ZnNbF6 (Fm-3m) by PET-MAD-S 1.6 (machine-learned potential) (remark: without LO-TO splitting) => highest zone-center phonon 662 cm-1
monoclinic CuPtBa2 (P21/m) by OFR2 => volume 29.5 Å³/atom
orthorhombic BiPd6Sr (Cmmm), with the lattice vectors of CaPd6Bi by GGA-PBEsol => mean distance to the nearest neighbour 2.817 Å, mean distance from the Sr site to its 12 nearest neighbours 2.885 Å
rhombohedral BiIn2S (R-3m) by GGA-PBEsol => bulk modulus 55 GPa
cubic Ta3Ba4LiO12 (Im-3m) by evGW@r²SCAN => onset of strong absorption (10 per μm) 5.534 eV, reflectance at 589 nm 11.81 %, refractive index at 589 nm 2.047, extinction coefficient at 589 nm 0.000, refractive index at 193 nm 2.812, extinction coefficient at 193 nm 0.405
triclinic FeNaClBr3 (P1), with the lattice vectors of AgFeClBr3 by GGA-PBEsol (remark: doubtful) => hole mass (harmonic mean over directions) 2.310 m_e
Ti2Nb5 (R-3m) by MACE-MPA-0 (machine-learned potential) => lowest optical phonon at the zone centre (negative if imaginary) 86.94 cm⁻¹
triclinic GaB4As3PSb (P1), pressurized to 12 GPa by mTASK => calculated band gap 1.24 eV